Simulation summary

1. ferroelectric orthorhombic hafnium oxide (110) with a beryllium fluoride (10-10) overlayer: r2SCAN+rVV10 with HSE06 band edges valence offset (film less substrate) -3.06 eV, conduction offset (film less substrate) 1.96 eV
2. calcium fluoride (111) grown on antimony telluride (0001), coincidence cell 2: r2SCAN+rVV10 work of separation 0.210 J/m², shortest distance across 3.18 Å, interface dipole -0.0220 eV